Computed values

According to binary-encounter-Bethe (BEB) theory on G0W0 levels//ωB97X-D3(BJ), gaseous MnOBr2 (name: dibromooxomanganese) (remark: not checked against measurements) has an electron-impact total ionization cross section (TICS) at 12 eV of 0.328 Å², an electron-impact total ionization cross section (TICS) at 15 eV of 2.14 Å², an electron-impact total ionization cross section (TICS) at 20 eV of 5.17 Å², an electron-impact total ionization cross section (TICS) at 30 eV of 8.99 Å², an electron-impact total ionization cross section (TICS) at 50 eV of 12.0 Å² and an electron-impact total ionization cross section (TICS) at 70 eV of 12.6 Å².

According to binary-encounter-Bethe (BEB) theory on G0W0 levels//ωB97X-D3(BJ), gaseous Hf(NH2)4 (name: tetraamidohafnium) (remark: not checked against measurements) has an electron-impact total ionization cross section (TICS) at 10 eV of 0.348 Å², an electron-impact total ionization cross section (TICS) at 12 eV of 1.48 Å², an electron-impact total ionization cross section (TICS) at 15 eV of 3.58 Å², an electron-impact total ionization cross section (TICS) at 20 eV of 7.28 Å², an electron-impact total ionization cross section (TICS) at 30 eV of 12.1 Å² and an electron-impact total ionization cross section (TICS) at 50 eV of 16.0 Å².

At the r2SCAN-D4/SMD//B3LYP-D4 level, the aqueous cleavage of the Ge-Si bond of Ge(OH)2-Si on an edge of a ten-atom cage cut from silicon and capped with H, as on a (100) face, with Si elsewhere (a cluster model of SiGe) by HF (associative pathway, 3 additional explicit waters, etchant concentration 1 mol/L) (remark: this method missed its lab check) shows a ΔGRC relative to isolated reactants (T = 25 °C) of 10.5 kJ/mol, a ΔG_TS1 relative to the sum of the isolated reactants (Ge–F bond making, T = 25 °C) of 55.4 kJ/mol, a G_rel of the 1st intermediate (adduct, T = 25 °C, referenced to separated reactants) of 48.6 kJ/mol, a second-intermediate free energy referenced to the free reactants (bond broken, entering group bonded to the centre, 25 °C) of 116.2 kJ/mol, a free energy of the third transition state (2 hydrogen transfers) relative to the isolated reactants at 25 °C of 107.6 kJ/mol and a ΔGPC relative to isolated reactants (T = 25 °C) of 6.5 kJ/mol.

At the HSE06 ΔSCF on r2SCAN+rVV10 geometries level, a C atom (bonded to H, N and 2 C; C-N 1.48 Å, C-C 1.53 to 1.54 Å) of intact adsorbed SiH3(NiPr2) on hydroxylated monoclinic ZrO2(-111), with 4.5 bridging OH per nm² (coverage 0.75 per nm²) (remark: its lab check passed, but had no case like this; a bond of the surface opens) shows a C 1s BE (vs. E_vac of the adsorbate-free surface, one-point calibration to experiment) of 289.95 eV.

According to rev-vdW-DF2, the band of the Si-O stretch of OH bonded to Si (mixed with the bend of OH bonded to Si; motion of the slab's own bonds; the lower in wavenumber of 2 such; 2 modes per cell) at the reacting site before the step O-SiMe3* + SiH(NMe2)3 → O-SiH(NMe2)2* + SiMe3(NMe2) (earlier: SiMe3(NMe2) binds at O-H and loses NMe2 as HNMe2) on α-cristobalite SiO2(101) with 4.9 single silanols per nm² (1.6 nm² cell) (remark: not checked against measurements) has an IR intensity per cell from the dynamic dipole normal to the surface of 180 km/mol.

According to TASK on r2SCAN geometries, heavily silicon-doped BAs (F-43m, 2.3×10²¹ dopant atoms/cm³ on 6.25% of the boron sites) (neutral dopants in a periodic supercell, undoped r2SCAN lattice parameters, without SOC) (remark: not checked against measurements) has a dopant-induced VB edge shift (host-core reference) of -0.089 eV, a retained spectral weight at the valence band maximum (VBM) of 99 %, a Si-projected weight of the valence-band edge of 2.4 %, a CBM energy of the doped crystal relative to the pristine CBM, after alignment at the host cores of -0.219 eV, a Bloch spectral weight of the CB edge of 99 % and a Si character of the CBM of 6.4 %.

According to ωB97M-V/SMD//B3LYP-D4, H2SO5 oxidation of the Si–H bond in Si(OSiH3)3-H in water (cluster model of native oxide on Si) (3 extra explicit H2O, preassociated etchant at 1 mol/L, multistep oxidation) (remark: this method missed its lab check) has a ΔG‡ at 25 °C (maximum rise in G from the reactants or any prior minimum) of 126.8 kJ/mol and a log10(k_Eyring/s⁻¹) per bond at 25 °C with 1 mol/L pre-associated etchant of -9.4.

At the HSE level, the V_In-Mo_In associate in bixbyite In2O3 in Ia-3 (In sites: CN = 6 to O, d_avg = 2.18 Å, and CN = 6 to O, d_avg = 2.19 Å, M = 1 μB (q = +1), 0 μB (q = 0)) (remark: one charge is never the lowest (negative U); the carrier changes its orbital on the way; such barriers missed their lab check, and real ones can be far lower) shows a classical activation energy for electron capture at charge +1, from the CC diagram of 0.04 eV and an activation barrier for capture of an electron at charge +1, Marcus model of 0.06 eV.

At the r²SCAN level, an O atom (bonded to 4 Zn; 1.59 Å from the defect) at interstitial H (charge -1; as a hydroxyl; nearest metals Zn at 2.2 Å, Zn at 2.4 Å, Zn at 2.5 Å, Zn at 2.5 Å and Zn at 2.6 Å) in amorphous indium zinc oxide with an atomic In:Zn ratio of 1:3 (remark: such values missed their lab check; a learned potential made the glass; it may ionize in a larger cell; metals trap two of the electrons, and in HSE06 such forms are almost never as stable as charge +1) shows a ¹⁷O quadrupolar coupling constant C_Q of -1.26 MHz and a quadrupolar asymmetry of 0.64.

At the r²SCAN level, self-trapped holes (a peroxide at charge +2) in amorphous In-Zn oxide (In:Zn = 5:1) (on atoms within a few Å of a valence-band-top O site, original O–In bonds 2.16/2.16/2.25/2.49 Å, Fermi level at the conduction band minimum, vs the pristine film) (remark: a learned potential made the glass; not checked against measurements, and a related check on crystals missed; one site in one model) shows an energy of formation for charge state +2 of 2.00 eV.

According to r2SCAN+rVV10, a CuInP2S6-type monolayer of AgScP2S6 (relaxed from a polar start, dipole pointing up) (remark: it has no polar well) has a lattice parameter of 6.160 angstrom.

According to DD-r2SCAN, As on Si's site next to interstitial N in 4H-SiC in P63mc (in its lowest form at each charge) (remark: not checked against measurements) has a minimum principal component of the elastic dipole tensor, charge state +1, Fermi level at the valence band maximum (positive for expansion) of 9.6 eV, an intermediate principal component of the defect elastic dipole in charge state +1, Fermi energy at the valence-band maximum, positive for a defect that expands the host of 12.4 eV and a largest principal value of the elastic dipole tensor in charge state +1 with the Fermi level at the VBM (positive for lattice expansion) of 36.0 eV.

According to r2SCAN molecular dynamics, one impact of a neutral 25 eV Ne atom on adsorbate-free W(110) (launched straight down at a 0 K slab, toward a spot 0.1 Å from the highest W atom, on a line 0.10 Å from a top W and 1.48 Å from another W 2.1 Å below the top, depths counted down from the highest host atom, negative values lying above it) (remark: one trajectory, not a mean) has a kinetic energy of the target slab 27.3 fs into the simulation of 7.40 eV, a kinetic energy of the target slab 32.4 fs into the simulation of 6.79 eV, a kinetic energy of the target slab 37.4 fs into the simulation of 5.84 eV, a kinetic energy of the target slab 81.2 fs into the simulation of 3.43 eV and a kinetic energy of the target slab 123.2 fs into the simulation of 2.68 eV.

At the r2SCAN-D4/SMD//B3LYP-D4 with no outer waters level, the aqueous conversion of [Hf(C5H7O2)2(OH)2(H2O)] (pentagonal bipyramidal, singlet, ligand bound by 4 carbonyl O) to [Hf(C5H7O2)2(OH)2] (octahedral, singlet, ligand bound by 4 carbonyl O) (balanced by liquid water; ligand, in any protonation state: acetylacetonate) (remark: not checked against measurements) shows a standard Gibbs energy change (ΔG°, 25 °C) of -15.2 kJ/mol.

At the r²SCAN level, an O atom (bonded to 2 Ga and 1 Zn; 3.00 Å from the defect) at interstitial H (charge +1; as a hydroxyl; nearest metals Ga at 2.4 Å, Ga at 2.5 Å, Ga at 2.7 Å, Ga at 3.1 Å and Ga at 3.4 Å) in amorphous gallium zinc oxide with an atomic Ga:Zn ratio of 5:1 (remark: not checked against measurements; a learned potential made the glass; includes a lasting rearrangement of the glass; without the cell's charged background, about 0.2 eV higher per unit of positive charge; with the core hole its sign may differ) shows a ΔEB(O 1s, initial state) with respect to the pristine-film O average of -0.15 eV and an O 1s binding energy shift without final-state effects, relative to the same atom in the absence of the defect of 0.07 eV.

According to rev-vdW-DF2, MoO3-covered Mo(111) (cell cross-section 1.2 nm^2) (remark: at best metastable in rev-vdW-DF2) has a surface work function at 5.0 adsorbates/nm² of 5.95 eV and an average net Bader charge on each adsorbate at 5.0 nm^-2 of -1.29 e.

According to harmonic transition-state theory on rev-vdW-DF2, the dissociation of adsorbed CH3O into adsorbed CH3 and O on Si/Ti-terminated C54 TiSi2(131) (a < b < c setting) (remark: this method missed its lab check on barriers) has a log10 of the forward rate coefficient in s⁻¹ at 200 °C of -2.2, a log10 of the forward rate coefficient in s⁻¹ at 300 °C of 0.3, a log10 of the forward rate coefficient in s⁻¹ at 400 °C of 2.0 and a log₁₀(k_−1/s⁻¹), reverse step, per site with θ = 1 for each reacting adsorbate, T = 300 °C of -8.5.

At the HISS level, the W_Hf defect in o-HfO2 in Pca21 (spin state with total moment 0 μB for defect charge +2 and 1 μB for defect charge +1) (remark: such barriers missed their lab check, and real ones can be far lower) shows an activation barrier for capture of an electron at charge +2, Marcus model of 1.54 eV, a ΔEb for hole capture, q = +1 (classical, from potential energy curves along the configuration coordinate) of 1.46 eV and a Marcus-theory energy barrier to hole capture, initial charge +1 of 1.22 eV.

According to r²SCAN, O-vacancy defect near the interface of an amorphous HfO2 film on amorphous Al2O3 (layer: amorphous HfO2, distance from interface 1: 1.9 Å, bonded atoms: 3 Hf) (remark: one site in one model; shallow levels aren't counted; the defect moves or rebonds away from this site; a lower structure may be missing) has a thermodynamically stable charge state with EF at the valence band maximum of amorphous HfO2 of 2 e and a stable charge q with the Fermi energy at the amorphous HfO2 conduction-band edge of -2 e.

According to harmonic transition-state theory on RPBE//rev-vdW-DF2, the reaction cyclo[C(CCH2)CCHCHCH]* → cyclo[CCCHCHCH]* + CH2C* on Co/Si-terminated CoSi2(110) (remark: the surface itself rearranges; the barrier may be too low, as DFT didn't follow the whole path) has a log₁₀(k_−1/s⁻¹), reverse step, per site with θ = 1 for each reacting adsorbate, T = 300 °C of 3.4.

According to r2SCAN ΔSCF, a Ga atom (with a share of the trapped electrons; neighbours O at 1.86, 1.87 and 1.91 Å; nearest metal In at 2.64 Å; 2.58 Å from the defect) at an O vacancy holding one H (charge -1; as H on metal; the missing O was bonded to 1 In, 1 Ga and 1 Zn; nearest metals Zn at 1.7 Å, In at 2.0 Å, Ga at 2.6 Å, Ga at 3.4 Å and Ga at 3.6 Å) in amorphous InGaZnO4 (cooled at 3 K/ps) (remark: not checked against measurements; a learned potential made the glass; metals trap two of the electrons, and in HSE06 such forms are almost never as stable as charge +1; without the cell's charged background, about 0.2 eV higher per unit of positive charge) has a ΔBE(Ga 2p) relative to the Ga mean in the defect-free film of -0.37 eV.

According to HSE, the Y_Al-Mg_Al associate in alpha-Al2O3 in R-3c (charge +1, spin 1, about C1 symmetry, nucleus: O with 2 Al at 1.91 to 1.93 Å, 1 Mg at 2.00 Å, 1 Y at 2.12 Å and 1 O at 2.16 Å, 2.62 Å from the atom with the most spin) has a local p-channel spin population (PAW-sphere projection) of 0.274 electrons.

At the RPBE//rev-vdW-DF2 level, dmbd adsorbed on Al/Ru-terminated RuAl(110) (dmbd: 2,3-dimethylbutadiene) (remark: the same calculation in rev-vdW-DF2 missed its lab check on binding energies) shows a ΔG_ads (harmonic approximation, 200 °C, 10 Pa) of 0.64 eV, a ΔG_ads (harmonic approximation, 300 °C, 10 Pa) of 0.92 eV and a ΔG_ads (harmonic approximation, 400 °C, 10 Pa) of 1.21 eV.

At the HSE level, the H_i-Si_Hf associate in hafnon (HfSiO4) (charge 0, spin 1/2, about C1 symmetry, nucleus: O with 1 H at 0.98 Å, 1 Si at 1.64 Å and 1 Hf at 2.28 Å, 2.87 Å from the atom with the most spin) (remark: this charge is never the stable one) shows a local p-channel spin population (PAW-sphere projection) of 0.020 electrons.

At the LAK ΔSCF on r2SCAN geometries level, a Ga atom (neighbours O at 1.87, 1.87, 1.94, 1.99 and 2.07 Å; nearest metal In at 3.20 Å) in amorphous In-Ga oxide (In:Ga = 3:1) (defect-free, quenched sample 5) (remark: not checked against measurements; a learned potential made the glass) shows a ΔBE(Ga 2p) relative to the Ga mean in the defect-free film of 0.21 eV.

According to r²SCAN, a Ga atom (bonded to 4 O; 3.86 Å from the defect) at an O vacancy holding one H (charge -1; as H on metal; the missing O was bonded to 3 In and 1 Ga; nearest metals Ga at 1.5 Å, In at 2.4 Å, In at 2.4 Å, In at 2.5 Å and Ga at 3.6 Å) in amorphous indium gallium oxide with an atomic In:Ga ratio of 1:1 (remark: not checked against measurements; a learned potential made the glass; it may ionize in a larger cell; metals trap two of the electrons, and in HSE06 such forms are almost never as stable as charge +1; without the cell's charged background, about 0.2 eV higher per unit of positive charge; with the core hole its sign may differ) has a ΔEB(Ga 1s, initial state) with respect to the pristine-film Ga average of 0.43 eV and a Ga 1s binding energy shift without final-state effects, relative to the same atom in the absence of the defect of -0.16 eV.

According to RPBE on r2SCAN geometries, vacancy-mediated migration of Co in MoSi2 in I4/mmm (substitutional on the Mo site, paired with a Mo vacancy, chemical potentials limited by the elemental phases or spontaneous vacancy formation, competing compounds neglected) (remark: the same calculation in r2SCAN missed its lab check; may not be converged with the cell's size; an upper bound; a lower path may be missing; diffusion in real samples may be far faster) has an activation energy of diffusion with equilibrium vacancies, Mo-rich of 9.12 eV and an activation energy of diffusion with equilibrium vacancies, Si-rich of 7.74 eV.

At the transition-state theory on RPBE//r2SCAN+rVV10 level, the etch step (*N)2(*NH)Si(SH) + HF(g) + H2O(g) → (*N)2SiF(SH) + *NH2 + H2O(g) (HF breaking the Si-N back bond (to *NH), with H2O as the proton's relay) on β-Si3N4(0001) with 6.0 × 10¹⁴ NH2/cm² and 6.0 × 10¹⁴ NH/cm² (supercell cross-section 1.50 nm²) (remark: r2SCAN+rVV10 missed its lab check on barriers; a higher saddle may lie on the way; a proton is already shared or passed in the adsorbed state; the path runs on past a lower adduct) shows a log10 of the rate constant in s⁻¹ for reaction from the adsorbed state at 25 °C of -30.0, a log10 of the rate constant in s⁻¹ for reaction from the adsorbed state at 250 °C of -11.7 and a log10 of the rate constant in s⁻¹ for reaction from the adsorbed state at 600 °C of -2.0.

At the rev-vdW-DF2 level, solid Sc(C12H24N3)3 (C12H24N3 has SMILES CC(C)N=C([N-]C(C)C)N1CCCCC1) (molecular crystal, space group P-1, 2 formula units per primitive cell, hypothetical packing copied from the Ce analogue) shows an average Sc-N bond distance of 2.233 angstrom, a minimum intermolecular H–H distance of 2.11 angstrom, a shortest non-bonded C...H distance between molecules of 2.69 angstrom and a minimum intermolecular C–C distance of 3.50 angstrom.

According to GGA-PBEsol, the solute Ge on the (111) surface of Cu in Fm-3m (unreconstructed, with the A step (close-packed, with a square microfacet), on the vicinal (557) surface with terraces 12.4 Å wide, one Ge per 7.6 Å of step, relative to Ge in place of a top-layer Cu atom in the terrace's middle) (remark: not checked against measurements; sensitive to the k-mesh) has a site energy E_site of an impurity substituting for a host Cu atom in the step-edge row of -0.13 eV, a site energy for substitution of a top-layer Cu atom at the foot of the step of 0.25 eV, a site energy E_site as an adatom attached to the step edge (bulk reference for the extra host Cu atom) of 0.14 eV and a site energy of the solute adsorbed on the terrace, with a bulk reservoir for the extra copper atom of 1.00 eV.

According to HSE, the Si_Ge-Al_Ge associate in rutile GeO2 in P42/mnm (ground-state configuration in each charge state) (remark: not checked against measurements) has an Ω_rel at q = 0 of -4.0 Å³.

At the r²SCAN level, a Zn atom (bonded to 4 O; to 3 O without the defect; 2.90 Å from the defect) at interstitial H (charge -1; as H on metal; nearest metals In at 1.7 Å, Zn at 2.7 Å, Zn at 2.9 Å, Ga at 3.3 Å and Ga at 3.8 Å) in amorphous 2:3:1 indium-gallium-zinc oxide (remark: not checked against measurements; a learned potential made the glass; usually not the lowest form at this charge; includes a lasting rearrangement of the glass; without the cell's charged background, about 0.2 eV higher per unit of positive charge; with the core hole its sign may differ) shows a ΔEB(Zn 1s, initial state) with respect to the pristine-film Zn average of -0.56 eV and a Zn 1s binding energy shift without final-state effects, relative to the same atom in the absence of the defect of -0.67 eV.